Computed values

CrSb2 (I4/mcm); PBEsol+DMFT; largest lasting magnetic moment of any d shell in the paramagnetic regime 3.329 Bohr magnetons; max. instantaneous d moment 3.638 Bohr magnetons
MnKTe2 (I-4m2); PBEsol+DMFT; largest lasting magnetic moment of any d shell in the paramagnetic regime 3.768 Bohr magnetons; max. instantaneous d moment 3.907 Bohr magnetons
NiPtCa2N (P4/mmm); PBEsol+DMFT; largest lasting magnetic moment of any d shell in the paramagnetic regime 0.179 Bohr magnetons; max. instantaneous d moment 0.958 Bohr magnetons; mass enhancement factor 1.345
Pt4VMnMo2 (Cmmm); PBEsol+DMFT; largest lasting magnetic moment of any d shell in the paramagnetic regime 3.097 Bohr magnetons; max. instantaneous d moment 3.390 Bohr magnetons